## AlH(CH$_{3}$)$_{2}$(ads) → Al(CH$_{3}$)$_{2}$(ads) + H(ads) on Al$_{3}$Sc(111) with mixed Al/Sc termination
rev-vdW-DF2 results
Al-H distance in the transition state (breaking bond): 2.07 Å
magnitude of the transition state's imaginary frequency (rigid slab): 64 cm-1
net Bader charge on the adsorbate in the transition state: -0.76 e
zero-point correction to the forward barrier: -0.02 eV